First-principles data

Fr2Si4O9 (space group C2/m), temperature: 300 / Boltzmann equation in the hybrid HSE06 / average phonon broadening relative to mode frequency at 300 K from the BTE with the HSE06 hybrid functional 12.26 %
CoIrSb6 (space group C2/m), temperature: 300, grain: 50 / Boltzmann equation in the hybrid HSE06 / average phonon broadening relative to mode frequency at 300 K from the BTE with the HSE06 hybrid functional 0.25 % / off-diagonal share of the lattice thermal conductivity at 300 K in an HSE06 BTE calculation 0.45 %
rhombohedral BaHfF6 (space group R-3, no. 148), temperature: 300 / Boltzmann equation in the hybrid HSE06 / average phonon broadening relative to mode frequency at 300 K from the BTE with the HSE06 hybrid functional 17.65 %
orthorhombic CuPd3O4 (space group Cmmm, no. 65), temperature: 300 / Boltzmann equation in the hybrid HSE06 / average phonon broadening relative to mode frequency at 300 K from the BTE with the HSE06 hybrid functional 0.41 % / off-diagonal share of the lattice thermal conductivity at 300 K in an HSE06 BTE calculation 0.19 %
tetragonal Ba2TaVO6 (space group I4/mmm, no. 139), temperature: 300, grain: 50 / Boltzmann equation in the hybrid HSE06 / average phonon broadening relative to mode frequency at 300 K from the BTE with the HSE06 hybrid functional 1.81 % / off-diagonal share of the lattice thermal conductivity at 300 K in an HSE06 BTE calculation 5.11 %
bunsenite (NiO), temperature: 300 / Boltzmann equation in the hybrid HSE06 / average phonon broadening relative to mode frequency at 300 K from the BTE with the HSE06 hybrid functional 1.50 % / off-diagonal share of the lattice thermal conductivity at 300 K in an HSE06 BTE calculation 0.00 %
monoclinic Ni(ClO3)2 (space group P2_1, no. 4), temperature: 300 / Boltzmann equation in the hybrid HSE06 / average phonon broadening relative to mode frequency at 300 K from the BTE with the HSE06 hybrid functional 7.31 % / off-diagonal share of the lattice thermal conductivity at 300 K in an HSE06 BTE calculation 46.17 %
orthorhombic AgCuVO4 (space group Pnma, no. 62), temperature: 300 / Boltzmann equation in the hybrid HSE06 / average phonon broadening relative to mode frequency at 300 K from the BTE with the HSE06 hybrid functional 4.47 % / off-diagonal share of the lattice thermal conductivity at 300 K in an HSE06 BTE calculation 29.15 %
PbBiMnO4 (space group P21/c), temperature: 300 / Boltzmann equation in the hybrid HSE06 / average phonon broadening relative to mode frequency at 300 K from the BTE with the HSE06 hybrid functional 5.58 % / off-diagonal share of the lattice thermal conductivity at 300 K in an HSE06 BTE calculation 35.86 %
AgFeGe2O6 (space group C2/c), temperature: 300 / Boltzmann equation in the hybrid HSE06 / average phonon broadening relative to mode frequency at 300 K from the BTE with the HSE06 hybrid functional 3.42 % / off-diagonal share of the lattice thermal conductivity at 300 K in an HSE06 BTE calculation 23.37 %
rhombohedral Tl3AsSe3 (space group R3m, no. 160), temperature: 300 / Boltzmann equation in the hybrid HSE06 / average phonon broadening relative to mode frequency at 300 K from the BTE with the HSE06 hybrid functional 23.24 %
spinel Cu2GeO4 (space group I41/amd), temperature: 300 / Boltzmann equation in the hybrid HSE06 / average phonon broadening relative to mode frequency at 300 K from the BTE with the HSE06 hybrid functional 0.99 % / off-diagonal share of the lattice thermal conductivity at 300 K in an HSE06 BTE calculation 3.69 %
CuMg5O6 (space group Pmma), temperature: 300 / Boltzmann equation in the hybrid HSE06 / average phonon broadening relative to mode frequency at 300 K from the BTE with the HSE06 hybrid functional 1.07 %
cubic Mg3MnO4 (space group Pm-3m, no. 221), temperature: 300, grain: 20 / Boltzmann equation in the hybrid HSE06 / average phonon broadening relative to mode frequency at 300 K from the BTE with the HSE06 hybrid functional 1.43 % / off-diagonal share of the lattice thermal conductivity at 300 K in an HSE06 BTE calculation 2.29 %
trigonal BaGe4O9 (space group P321, no. 150), temperature: 300 / Boltzmann equation in the hybrid HSE06 / average phonon broadening relative to mode frequency at 300 K from the BTE with the HSE06 hybrid functional 1.39 % / off-diagonal share of the lattice thermal conductivity at 300 K in an HSE06 BTE calculation 15.71 %
tetragonal MgNiO2 (space group P4/mmm, no. 123), temperature: 300 / Boltzmann equation in the hybrid HSE06 / average phonon broadening relative to mode frequency at 300 K from the BTE with the HSE06 hybrid functional 1.11 % / off-diagonal share of the lattice thermal conductivity at 300 K in an HSE06 BTE calculation 0.64 %
orthorhombic CuO (space group Pbam, no. 55), temperature: 300 / Boltzmann equation in the hybrid HSE06 / average phonon broadening relative to mode frequency at 300 K from the BTE with the HSE06 hybrid functional 0.94 % / off-diagonal share of the lattice thermal conductivity at 300 K in an HSE06 BTE calculation 2.21 %
NdCrOSeS (space group C2/m), temperature: 300 / Boltzmann equation in the hybrid HSE06 / average phonon broadening relative to mode frequency at 300 K from the BTE with the HSE06 hybrid functional 0.91 % / off-diagonal share of the lattice thermal conductivity at 300 K in an HSE06 BTE calculation 1.75 %
monoclinic Cs3CuSiSe4 (space group Cm, no. 8), temperature: 300 / Boltzmann equation in the hybrid HSE06 / average phonon broadening relative to mode frequency at 300 K from the BTE with the HSE06 hybrid functional 9.61 %
orthorhombic Cd2PI (space group Pna2_1, no. 33), temperature: 300 / Boltzmann equation in the hybrid HSE06 / average phonon broadening relative to mode frequency at 300 K from the BTE with the HSE06 hybrid functional 10.20 %
monoclinic AgBi3O6 (space group P2_1/c, no. 14), temperature: 300 / Boltzmann equation in the hybrid HSE06 / average phonon broadening relative to mode frequency at 300 K from the BTE with the HSE06 hybrid functional 13.83 %
monoclinic La2W3O12 (space group C2/c, no. 15), temperature: 300 / Boltzmann equation in the hybrid HSE06 / average phonon broadening relative to mode frequency at 300 K from the BTE with the HSE06 hybrid functional 2.62 % / off-diagonal share of the lattice thermal conductivity at 300 K in an HSE06 BTE calculation 18.76 %
monoclinic V2BrClF4 (space group P2/m, no. 10), temperature: 300 / Boltzmann equation in the hybrid HSE06+D3 / average phonon broadening relative to mode frequency at 300 K from the BTE with the HSE06 hybrid functional 2.31 % / off-diagonal share of the lattice thermal conductivity at 300 K in an HSE06 BTE calculation 5.56 %
rhombohedral WBO3 (space group R-3c, no. 167), temperature: 300, grain: 20 / Boltzmann equation in the hybrid HSE06 / average phonon broadening relative to mode frequency at 300 K from the BTE with the HSE06 hybrid functional 0.70 % / off-diagonal share of the lattice thermal conductivity at 300 K in an HSE06 BTE calculation 1.00 %
orthorhombic MnGe3O8 (space group Cmmm, no. 65), temperature: 300 / Boltzmann equation in the hybrid HSE06 / average phonon broadening relative to mode frequency at 300 K from the BTE with the HSE06 hybrid functional 0.83 % / off-diagonal share of the lattice thermal conductivity at 300 K in an HSE06 BTE calculation 1.29 %
rhombohedral IrV(BO3)2 (space group R-3, no. 148), temperature: 300, grain: 50 / Boltzmann equation in the hybrid HSE06 / average phonon broadening relative to mode frequency at 300 K from the BTE with the HSE06 hybrid functional 0.48 % / off-diagonal share of the lattice thermal conductivity at 300 K in an HSE06 BTE calculation 0.51 %
triclinic Cs2Ga2O(AsO4)2 (space group P-1, no. 2), temperature: 300 / Boltzmann equation in the hybrid HSE06 / average phonon broadening relative to mode frequency at 300 K from the BTE with the HSE06 hybrid functional 20.62 %
PbTeO3 (space group P41), temperature: 300 / Boltzmann equation in the hybrid HSE06 / average phonon broadening relative to mode frequency at 300 K from the BTE with the HSE06 hybrid functional 9.86 %
K6MgBr2Cl6 (space group Fm-3m), temperature: 300 / Boltzmann equation in the hybrid HSE06 / average phonon broadening relative to mode frequency at 300 K from the BTE with the HSE06 hybrid functional 9.48 %
InMoO3 (space group R3c), temperature: 300 / Boltzmann equation in the hybrid HSE06 / average phonon broadening relative to mode frequency at 300 K from the BTE with the HSE06 hybrid functional 1.40 % / off-diagonal share of the lattice thermal conductivity at 300 K in an HSE06 BTE calculation 1.67 %
monoclinic Ni(BrO3)2 (space group P2_1, no. 4), temperature: 300 / Boltzmann equation in the hybrid HSE06 / average phonon broadening relative to mode frequency at 300 K from the BTE with the HSE06 hybrid functional 5.59 % / off-diagonal share of the lattice thermal conductivity at 300 K in an HSE06 BTE calculation 41.63 %
rhombohedral KOCN (space group R3m, no. 160), temperature: 300 / Boltzmann equation in the hybrid HSE06 / average phonon broadening relative to mode frequency at 300 K from the BTE with the HSE06 hybrid functional 55.74 %